Calculations on the (010) surface of Ga2 P1 Sb1 (Cm) (4.1 Å thick layer) with r2SCAN yield an electron affinity (EA) of 3.66 eV. With PBEsol, we obtain for the (010) surface of As2 Ga1 In3 N2 (Cm) (5.7 Å thick layer) an electron affinity (EA) of 4.47 eV. Calculations on the (11-20) surface of InBiSe2 (R3m) (4.2 Å film) with PBEsol yield an electron affinity (EA) of 3.45 eV. Calculations on the (010) surface of Ga1 In2 N5 Sc2 (Immm) (4.6 Å thick layer) with PBEsol yield an electron affinity (EA) of 3.40 eV. With HSE06, we obtain for the (11-20) surface of In2Ga2BAs5 (R3m) (6.0 Å film) an electron affinity (EA) of 4.27 eV. Calculations on the (001) surface of Mg1 Te2 Zn1 (Pnma) (11.5 Å thick layer) with N12-SX yield an electron affinity (EA) of 2.51 eV. With MGGAC, we obtain for a sheet of Ge1 Pd1 S3 (remark: doubtful: this method may have relaxed the cell to another structure than the given one) an electron affinity (EA) of 4.66 eV. With HISS, we obtain for the (010) surface of ScIn2GaN4 (Cm) (8.0 Å film) an electron affinity (EA) of 4.25 eV. With r2SCAN, we obtain for the (100) surface of cesium strontium chloride (P4/mbm) (7.8 Å thick layer) an electron affinity (EA) of 1.48 eV. Calculations on the (11-20) surface of Al1 Cr1 F6 (R-3) (5.0 Å thick layer) with r2SCAN yield an electron affinity (EA) of 6.36 eV. Calculations on the (10-11) surface of F6 Pd1 Tl2 (P-3m1) (10.4 Å thick layer) with HLE16 yield an electron affinity (EA) of 7.72 eV. With TASK, we obtain for the (11-20) surface of Li2Ba2SbBi (P-6m2) (12.3 Å film) an electron affinity (EA) of 1.45 eV.